Computed values

* monoclinic C16H12N2 (P21/c, #14): r²SCAN+rVV10 average C Bader charge 0.12 e, average H Bader charge 0.06 e, average N Bader charge -1.31 e
* monoclinic Li3PaTe4 (P2/c, #13): r²SCAN+rVV10 average Li Bader charge 0.90 e, average Pa Bader charge 1.91 e, average Te Bader charge -1.15 e